DFT results

* nitrogen incorporated in place of oxygen in an amorphous In-Zn-O network (In-to-Zn ratio of 1 to 5), charge -1, as a nitride ion, with N bonded to Zn at 1.94 Å, Zn at 2.00 Å, Zn at 2.03 Å, Zn at 2.05 Å, Zn at 2.06 Å: DFT (r2SCAN) (remark: a learned potential made the glass) ω_max of the defect (harmonic, host fixed) 560 cm^-1, net charge on that N (Bader partitioning) -1.53 e
* single Rh atom on free-standing ML 1H-TaS2 with one empty S column: rev-vdW-DF2 (remark: the same calculation in r2SCAN+rVV10 missed its lab check) maximum binding energy over all sites, relative to the free atom (positive = bound) 6.95 eV, energy at the penetration transition state, referenced to the free atom -5.39 eV, energy of the Rh atom at its global minimum site, bulk Rh as reference -0.84 eV, energy change on moving one Rh atom from the bulk to the transition state for crossing the sheet 0.72 eV, most favorable site energy, adatom on the perfect sheet as reference -2.29 eV, ΔETS for passing through the sheet (ref. adatom on pristine sheet) -0.73 eV
* ZnInGaO4 (R3m), interstitial H, in the growth that favours it most, with chemical potentials relative to the elements of -0.71 eV for H: r2SCAN with HSE06 band edges (remark: a lower state may be missing; not checked against measurements) defect formation energy at the valence band maximum (q = +1) -1.62 eV, formation energy with the Fermi level at midgap -0.11 eV
* gas-phase dissociative electron attachment e⁻ + Me2C=CH2 → CH3C(CH2)2⁻ + H, parent molecule: isobutene: ωB97M-V//ωB97X-D3(BJ) (remark: not checked against measurements) thermodynamic threshold energy at 0 K 3.26 eV